Calculated properties

[DFT (PBE)] Al₃Ni₅Si₂ (I4/m, no. 87): bulk modulus = 174 GPa
[DFT (r2SCAN)] Cu₅NiLi₃Ge₃ (P4/nmm, no. 129): magnetic moment = 0.0 μB/atom
[hybrid DFT (HSE06)] sodium metaborate (P2₁/c, no. 14): theoretical energy gap = 6.0 eV
[AFQMC on cohesion (with the RPA's size correction)] zinc-blende gallium mononitride: atomisation energy per atom calculated with AFQMC = 4.57 eV per atom, relative correlation contribution to the cohesive energy = 46 %; vs experiment: GaN (P63mc): cohesive energy = 205.6 kcal/mol (atomization energy per formula unit)
[r²SCAN+U] WMnTbO₆ (P2₁, no. 4) (remark: 4f moments left out): maximum magnetic moment on an individual atom = 3.28 μB, saturation magnetic polarisation Js = 0.00 T, ferromagnetic stabilization energy relative to the lowest competing magnetic order = -4.2 meV per magnetic atom
[DFT (r2SCAN)] ZnAu₄RhLa₃ (Amm2, no. 38): D_calc = 10.63 g/cm3, decomposition energy (negative if stable) = 10 meV/atom, E_coh = 4.41 eV per atom, DOS at EF = 0.62 per eV per atom
[DFT (r2SCAN)] GdCmO₃ (P3m1, no. 156): D_calc = 10.28 g/cm3, decomposition energy (negative if stable) = 22 meV/atom, E_coh = 6.85 eV per atom
[DFT (r2SCAN)] CaNi2RuB2 (P6/mmm): volume per atom = 12 Å^3/atom
[r²SCAN+rVV10] PdGeSe (Pca21): volume per atom = 18 Å^3/atom
[DFT (r2SCAN)] TlScLi (P-6m2, no. 187): D_calc = 6.88 g/cm3, decomposition energy (negative if stable) = 6 meV/atom, E_coh = 2.88 eV per atom, DOS at EF = 0.42 per eV per atom
[r²SCAN+rVV10] ZrMnTe₃ (R-3, no. 148): E_form = -0.8 eV per atom
[hybrid DFT (HSE06)] lithium perchlorate (I-4, no. 82): theoretical energy gap = 8.3 eV
[DFT (r2SCAN)] FeMnCu₂S₄ (Pmn2₁, no. 31): E_form = -0.6 eV per atom
[DD-RSH-CAM with spin-orbit coupling] KBaNbO4 (C2/m): theoretical energy gap = 7.8 eV
[hybrid DFT (HSE06)] LiCoAsO4 (I-42d): theoretical energy gap = 4.1 eV
[r²SCAN+rVV10] Sn₂PbBa₆ (P-62m, no. 189): D_calc = 5.36 g/cm3, decomposition energy (negative if stable) = 34 meV/atom, E_coh = 3.34 eV per atom, DOS at EF = 0.02 per eV per atom
[DFT (r2SCAN)] LiBeBN2 (P2/m): D_calc = 2.53 g/cm3, decomposition energy (negative if stable) = 53 meV/atom, E_coh = 5.33 eV per atom
[G0W0 with the Bethe-Salpeter equation (from r²SCAN)] monopotassium sulfate (P2₁/c, no. 14): theoretical optical energy gap from BSE on top of G0W0 = 8.33 eV, energy of the lowest-lying direct excitonic state at the G₀W₀+BSE level = 8.33 eV, theoretical exciton binding energy included in the optical gap = 1.42 eV
[r²SCAN+U] Fe₆Na₃O₁₀ (P1, no. 1): E_form = -1.7 eV per atom
[r²SCAN+U] Co₂K₂F₉ (P3m1, no. 156) (remark: the magnetic order is undecided): magnetic moment = 0.4 μB/atom
[DFT (PBE)] Li5AuO4 (C2/m): E_form = -1.5 eV per atom
[hybrid DFT (HSE06)] Ag₅SbTe₄ (Cmc2₁, no. 36): theoretical energy gap = 0.6 eV
[DFT (PBE)] BaLu2O4 (Cmcm): magnetic moment = 0.0 μB/atom
[r²SCAN+U] Ti₂LiO₄ (R-3m, no. 166), element: Li: average Li intercalation voltage = 1.24 V